{"compound": "amorphous 1:1:4 indium-gallium-zinc oxide", "system": "O atom (bonded to 1 Ga and 3 Zn; 2.87 Å from the defect) at an O vacancy (charge 0; the missing O was bonded to 2 Ga and 2 Zn; nearest metals Ga at 1.5 Å, Ga at 1.6 Å, Zn at 2.5 Å, Zn at 2.8 Å and Zn at 3.3 Å)", "method": "r2SCAN", "remark": "such values missed their lab check; a learned potential made the glass; includes a lasting rearrangement of the glass", "C_Q(¹⁷O) [MHz]": 1.21, "asymmetry parameter of the nuclear quadrupole interaction": 0.50}
{"compound": "a-In-Zn-O (cation ratio In:Zn = 2:1)", "system": "O atom (bonded to 4 In; 3.71 Å from the defect) at an O vacancy holding one H (charge +1; as H on metal; the missing O was bonded to 2 In and 2 Zn; nearest metals Zn at 1.8 Å, Zn at 2.0 Å, In at 2.1 Å, In at 3.0 Å and In at 3.7 Å)", "method": "HSE06 on r2SCAN geometries", "remark": "such values missed their lab check; a learned potential made the glass; includes a lasting rearrangement of the glass", "C_Q(¹⁷O) [MHz]": 3.41}
{"compound": "a-In-Ga-O (cation ratio In:Ga = 1:1)", "system": "O atom (bonded to 1 In and 2 Ga; 2.60 Å from the defect) at an O vacancy (charge 0; the missing O was bonded to 3 In and 1 Ga; nearest metals Ga at 1.6 Å, In at 2.1 Å, In at 2.6 Å, In at 2.6 Å and Ga at 3.6 Å)", "method": "r2SCAN", "remark": "such values missed their lab check; a learned potential made the glass; the sign means little, as η is near 1", "C_Q(¹⁷O) [MHz]": 3.30, "asymmetry parameter of the nuclear quadrupole interaction": 0.92}
{"compound": "amorphous In-Ga-Zn oxide (In:Ga:Zn = 3:2:1)", "system": "O atom (bonded to 2 In and 1 Ga; 2.89 Å from the defect) at an O vacancy with one H 2.0 Å away (charge -1; as H on metal; the missing O was bonded to 3 In and 1 Ga; the metals nearest to the vacant site are Ga at 1.8 Å, In at 1.8 Å, In at 2.2 Å, In at 2.4 Å and Ga at 3.8 Å)", "method": "r2SCAN", "remark": "such values missed their lab check; a learned potential made the glass; it may ionize in a larger cell; metals trap two of the electrons, and in HSE06 such forms are almost never as stable as charge +1", "C_Q(¹⁷O) [MHz]": 5.08, "asymmetry parameter of the nuclear quadrupole interaction": 0.17}
{"compound": "a-Ga-Zn-O (cation ratio Ga:Zn = 1:2)", "system": "O atom (bonded to 2 Ga and 1 Zn at 1.83 to 1.93 Å) (the lower in coupling of 2 such), quenched sample no. 3, free of defects", "method": "HSE06 on r2SCAN geometries", "remark": "such values missed their lab check; a learned potential made the glass", "C_Q(¹⁷O) [MHz]": 4.90}
{"compound": "a-Ga-Zn-O (cation ratio Ga:Zn = 1:5)", "system": "O atom (bonded to 3 Zn; to 4 Zn without the defect; 2.67 Å from the defect) at an O vacancy holding one H (charge +1; as H on metal; the missing O was bonded to 4 Zn; nearest metals Zn at 1.9 Å, Zn at 2.0 Å, Zn at 2.0 Å, Zn at 2.4 Å and Zn at 3.1 Å)", "method": "HSE06 on r2SCAN geometries", "remark": "such values missed their lab check; a learned potential made the glass", "C_Q(¹⁷O) [MHz]": 2.97}
{"compound": "amorphous 1:3:6 indium-gallium-zinc oxide", "system": "O atom (of a hydroxyl; neighbours Ga at 1.93 Å (which has 4 O), Ga at 1.98 Å (4 O); H at 0.975 Å; 0.98 Å from the defect) at interstitial H (charge +1; as a hydroxyl; nearest metals Ga at 2.4 Å, Ga at 2.5 Å, Zn at 2.8 Å, In at 3.4 Å and Zn at 3.5 Å)", "method": "LAK on r2SCAN geometries", "remark": "such values missed their lab check; a learned potential made the glass", "C_Q(¹⁷O) [MHz]": 6.77, "asymmetry parameter of the nuclear quadrupole interaction": 0.87}
{"compound": "a-Ga-Zn-O (cation ratio Ga:Zn = 5:1)", "system": "O atom (bonded to 2 Ga and 1 Zn; 3.57 Å from the defect) at an O vacancy holding two H (charge +2; as one H on metal and a hydroxyl; the missing O was bonded to 3 Ga; nearest metals Ga at 1.9 Å, Ga at 2.0 Å, Ga at 2.1 Å, Zn at 3.0 Å and Ga at 3.1 Å)", "method": "LAK on r2SCAN geometries", "remark": "such values missed their lab check; a learned potential made the glass", "C_Q(¹⁷O) [MHz]": 5.33}
{"compound": "a-InGaZnO4", "system": "O atom (bonded to 2 In and 2 Ga; to 2 Ga and 1 Zn without the defect; 1.70 Å from the defect) at an O vacancy with one H 4.1 Å away (charge -1; as H on metal; the missing O was bonded to 2 Ga and 1 Zn; the metals nearest to the vacant site are In at 2.0 Å, In at 2.1 Å, In at 2.4 Å, Ga at 2.8 Å and Ga at 3.5 Å)", "method": "r2SCAN", "remark": "such values missed their lab check; a learned potential made the glass; it may ionize in a larger cell; metals trap two of the electrons, and in HSE06 such forms are almost never as stable as charge +1", "C_Q(¹⁷O) [MHz]": 2.00, "asymmetry parameter of the nuclear quadrupole interaction": 0.71}
{"compound": "amorphous In2O3", "system": "O atom (bonded to 4 In; 3.68 Å from the defect) at an O vacancy holding two H (charge +2; as one H on metal and a hydroxyl; the missing O was bonded to 4 In; nearest metals In at 2.0 Å, In at 2.3 Å, In at 2.4 Å, In at 2.9 Å and In at 4.0 Å)", "method": "LAK on r2SCAN geometries", "remark": "such values missed their lab check; a learned potential made the glass", "C_Q(¹⁷O) [MHz]": 3.16}
{"compound": "amorphous 2:3:1 indium-gallium-zinc oxide", "system": "O atom (bonded to 3 In; 3.01 Å from the defect) at interstitial H (charge +1; as a hydroxyl; nearest metals Zn at 2.5 Å, In at 2.7 Å, Zn at 2.7 Å, In at 2.8 Å and Ga at 3.1 Å)", "method": "r2SCAN", "remark": "such values missed their lab check; a learned potential made the glass; includes a lasting rearrangement of the glass", "C_Q(¹⁷O) [MHz]": 5.11, "asymmetry parameter of the nuclear quadrupole interaction": 0.34}
{"compound": "amorphous In-Zn oxide (In:Zn = 1:2)", "system": "O atom (bonded to 2 In and 2 Zn; 2.51 Å from the defect) at interstitial H (charge +1; as a hydroxyl; nearest metals Zn at 2.3 Å, Zn at 2.5 Å, In at 2.7 Å, In at 2.7 Å and In at 2.7 Å)", "method": "HSE06 on r2SCAN geometries", "remark": "such values missed their lab check; a learned potential made the glass", "C_Q(¹⁷O) [MHz]": -2.65}
{"compound": "amorphous In-Ga oxide (In:Ga = 1:5)", "system": "O atom (bonded to 3 Ga; 2.86 Å from the defect) at interstitial H (charge -1; as a hydroxyl; nearest metals Ga at 2.4 Å, Ga at 2.6 Å, Ga at 2.7 Å, Ga at 2.7 Å and Ga at 2.8 Å)", "method": "HSE06 on r2SCAN geometries", "remark": "such values missed their lab check; a learned potential made the glass; metals trap two of the electrons, and in HSE06 such forms are almost never as stable as charge +1", "C_Q(¹⁷O) [MHz]": 6.42}
{"compound": "a-Ga-Zn-O (cation ratio Ga:Zn = 2:1)", "system": "O atom (bonded to 3 Ga; 3.16 Å from the defect) at interstitial H (charge -1; as a hydroxyl; nearest metals Ga at 2.5 Å, Zn at 2.6 Å, Ga at 2.7 Å, Zn at 2.7 Å and Zn at 2.9 Å)", "method": "r2SCAN", "remark": "such values missed their lab check; a learned potential made the glass; metals trap two of the electrons; includes a lasting rearrangement of the glass", "C_Q(¹⁷O) [MHz]": 5.66, "asymmetry parameter of the nuclear quadrupole interaction": 0.12}
{"compound": "a-In-Ga-O (cation ratio In:Ga = 3:1)", "system": "O atom (bonded to 4 In; 3.87 Å from the defect) at interstitial H (charge -1; as a hydroxyl; nearest metals In at 2.6 Å, In at 2.6 Å, In at 3.0 Å, In at 3.0 Å and Ga at 3.2 Å)", "method": "HSE06 on r2SCAN geometries", "remark": "such values missed their lab check; a learned potential made the glass; it may ionize in a larger cell; metals trap two of the electrons, and in HSE06 such forms are almost never as stable as charge +1; includes a lasting rearrangement of the glass", "C_Q(¹⁷O) [MHz]": -2.93}
{"compound": "amorphous In-Ga-Zn oxide (In:Ga:Zn = 3:1:2)", "system": "O atom (bonded to 3 In and 1 Zn; 3.29 Å from the defect) at an O vacancy with one H 2.8 Å away (charge -1; as H on metal; the missing O was bonded to 2 In, 1 Ga and 1 Zn; the metals nearest to the vacant site are In at 1.5 Å, In at 2.1 Å, Zn at 2.2 Å, Ga at 2.2 Å and Ga at 3.4 Å)", "method": "LAK on r2SCAN geometries", "remark": "such values missed their lab check; a learned potential made the glass; metals trap two of the electrons, and in HSE06 such forms are almost never as stable as charge +1", "C_Q(¹⁷O) [MHz]": 2.55}
{"compound": "amorphous Ga2O3", "system": "O atom (bonded to 3 Ga; 3.05 Å from the defect) at an O vacancy with one H 3.0 Å away (charge -1; as H on metal; the missing O was bonded to 3 Ga; the metals nearest to the vacant site are Ga at 1.0 Å, Ga at 1.8 Å, Ga at 2.5 Å, Ga at 3.0 Å and Ga at 3.2 Å)", "method": "HSE06 on r2SCAN geometries", "remark": "such values missed their lab check; a learned potential made the glass; metals trap two of the electrons; includes a lasting rearrangement of the glass", "C_Q(¹⁷O) [MHz]": 6.17}
{"compound": "a-In-Ga-O (cation ratio In:Ga = 2:1)", "system": "O atom (bonded to 3 Ga; 3.92 Å from the defect) at interstitial H (charge -1; as H on metal; nearest metals In at 1.7 Å, In at 2.7 Å, In at 2.9 Å, In at 3.3 Å and In at 3.4 Å)", "method": "r2SCAN", "remark": "such values missed their lab check; a learned potential made the glass; usually not the lowest form at this charge; includes a lasting rearrangement of the glass", "C_Q(¹⁷O) [MHz]": 5.56, "asymmetry parameter of the nuclear quadrupole interaction": 0.11}
{"compound": "a-In-Zn-O (cation ratio In:Zn = 1:3)", "system": "O atom (bonded to 4 Zn; 3.57 Å from the defect) at an O vacancy (charge +2; the missing O was bonded to 1 In and 2 Zn; nearest metals Zn at 2.2 Å, In at 2.2 Å, Zn at 2.2 Å, Zn at 2.5 Å and Zn at 2.8 Å)", "method": "HSE06 on r2SCAN geometries", "remark": "such values missed their lab check; a learned potential made the glass", "C_Q(¹⁷O) [MHz]": 2.42}
{"compound": "amorphous 1:3:2 indium-gallium-zinc oxide", "system": "O atom (bonded to 1 In, 1 Ga and 2 Zn; 2.85 Å from the defect) at an O vacancy holding one H (charge +1; as H on metal; the missing O was bonded to 2 In and 1 Ga; nearest metals In at 1.9 Å, In at 2.1 Å, Ga at 2.8 Å, Zn at 3.3 Å and Ga at 3.4 Å)", "method": "r2SCAN", "remark": "such values missed their lab check; a learned potential made the glass", "C_Q(¹⁷O) [MHz]": -2.11, "asymmetry parameter of the nuclear quadrupole interaction": 0.69}
{"compound": "amorphous In-Ga-Zn oxide (In:Ga:Zn = 2:1:3)", "system": "O atom (bonded to 1 In and 3 Zn; 3.05 Å from the defect) at interstitial H (charge +1; as a hydroxyl; nearest metals In at 2.4 Å, Zn at 2.4 Å, Zn at 2.5 Å, Zn at 2.6 Å and Zn at 2.7 Å)", "method": "r2SCAN", "remark": "such values missed their lab check; a learned potential made the glass; the sign means little, as η is near 1", "C_Q(¹⁷O) [MHz]": -2.28, "asymmetry parameter of the nuclear quadrupole interaction": 0.95}
{"compound": "amorphous 1:4:1 indium-gallium-zinc oxide", "system": "O atom (bonded to 2 In, 1 Ga and 1 Zn at 1.88 to 2.27 Å), quenched sample no. 7, free of defects", "method": "r2SCAN", "remark": "such values missed their lab check; a learned potential made the glass", "C_Q(¹⁷O) [MHz]": 2.43, "asymmetry parameter of the nuclear quadrupole interaction": 0.23}
{"compound": "amorphous Ga-Zn oxide (Ga:Zn = 1:1)", "system": "O atom (bonded to 1 Ga and 3 Zn at 1.81 to 2.28 Å), defect-free, quenched sample 6", "method": "r2SCAN", "remark": "such values missed their lab check; a learned potential made the glass; the sign means little, as η is near 1", "C_Q(¹⁷O) [MHz]": -4.25, "asymmetry parameter of the nuclear quadrupole interaction": 0.97}
{"compound": "amorphous 3:1:1 indium-gallium-zinc oxide", "system": "O atom (bonded to 1 In and 2 Ga; 2.80 Å from the defect) at an O vacancy with one H 3.4 Å away (charge -1; as H on metal; the missing O was bonded to 2 In, 1 Ga and 1 Zn; the metals nearest to the vacant site are In at 1.9 Å, In at 1.9 Å, In at 2.5 Å, Zn at 2.5 Å and Ga at 3.3 Å)", "method": "LAK on r2SCAN geometries", "remark": "such values missed their lab check; a learned potential made the glass; metals trap two of the electrons, and in HSE06 such forms are almost never as stable as charge +1", "C_Q(¹⁷O) [MHz]": 4.35}
{"compound": "amorphous 1:2:1 indium-gallium-zinc oxide", "system": "O atom (bonded to 3 Ga at 1.81 to 2.01 Å), quenched sample no. 5, free of defects", "method": "HSE06 on r2SCAN geometries", "remark": "such values missed their lab check; a learned potential made the glass", "C_Q(¹⁷O) [MHz]": 5.47}
{"compound": "a-In-Zn-O (cation ratio In:Zn = 5:1)", "system": "O atom (bonded to 2 In and 2 Zn at 2.02 to 2.36 Å), quenched sample no. 6, free of defects", "method": "r2SCAN", "remark": "such values missed their lab check; a learned potential made the glass; the sign means little, as η is near 1", "C_Q(¹⁷O) [MHz]": 3.21, "asymmetry parameter of the nuclear quadrupole interaction": 0.96}
{"compound": "amorphous 10:1:1 indium-gallium-zinc oxide", "system": "O atom (bonded to 4 In; to 3 In without the defect; 3.22 Å from the defect) at interstitial H (charge -1; as a hydroxyl; nearest metals In at 2.4 Å, In at 2.5 Å, In at 2.7 Å, In at 2.9 Å and Ga at 3.2 Å)", "method": "HSE06 on r2SCAN geometries", "remark": "such values missed their lab check; a learned potential made the glass; it may ionize in a larger cell; metals trap two of the electrons, and in HSE06 such forms are almost never as stable as charge +1; includes a lasting rearrangement of the glass", "C_Q(¹⁷O) [MHz]": -2.08}
{"compound": "amorphous 4:1:1 indium-gallium-zinc oxide", "system": "O atom (bonded to 2 In and 1 Ga at 1.94 to 2.13 Å), quenched sample no. 5, free of defects", "method": "HSE06 on r2SCAN geometries", "remark": "such values missed their lab check; a learned potential made the glass", "C_Q(¹⁷O) [MHz]": 6.09}
{"compound": "amorphous In-Ga-Zn oxide (In:Ga:Zn = 5:1:6)", "system": "O atom (bonded to 2 In and 2 Zn at 2.02 to 2.30 Å), defect-free, quenched sample 5", "method": "HSE06 on r2SCAN geometries", "remark": "such values missed their lab check; a learned potential made the glass", "C_Q(¹⁷O) [MHz]": -2.83}
{"compound": "amorphous 2:1:2 indium-gallium-zinc oxide", "system": "O atom (bonded to 2 In and 1 Zn; to 3 In and 1 Zn without the defect; 2.81 Å from the defect) at an O vacancy holding one H (charge -1; as H on metal; the missing O was bonded to 3 In and 1 Ga; nearest metals Ga at 1.8 Å, In at 2.2 Å, In at 2.4 Å, In at 2.5 Å and Ga at 3.4 Å)", "method": "LAK on r2SCAN geometries", "remark": "such values missed their lab check; a learned potential made the glass; it may ionize in a larger cell; metals trap two of the electrons, and in HSE06 such forms are almost never as stable as charge +1", "C_Q(¹⁷O) [MHz]": 3.90}